formula; system; functional; remark; result
amorphous InGaZnO4 with an amorphous Al2O3 overlayer; "Al atom (bonded to 4 O at 1.75 to 1.80 Å; 3.2 Å from the defect's centre; 0.4 Å into the amorphous Al2O3 from the interface) at interstitial H (charge +1; 2.2 Å into the amorphous InGaZnO4 from the interface) in a stack"; HSE06 ΔSCF; "atoms' shifts narrowly missed their lab check; one small model of the interface; includes a wider rearrangement of the stack; the frozen core made Al's shifts 12% off in test molecules"; Al 2p CLS vs. mean BE inside defect-free a-Al2O3 0.37 eV
Mo(321) with adsorbed Al(CH3)F; -; r²SCAN+rVV10//rev-vdW-DF2; the same calculation in rev-vdW-DF2 missed its lab check; ΔE_f [Al(s), CH4(g), HF(g), H2(g) reference] -3.00 eV